First-principles data

| Crystal | Symmetry | Method | Excess enthalpy over a mechanical mixture of P3m1 AgAlTe2 and P3m1 LiAlTe2 [meV per atom] |
|---|---|---|---|
| LiAg2Al3Te6 | P31m | LC-ωPBE | -0.438 |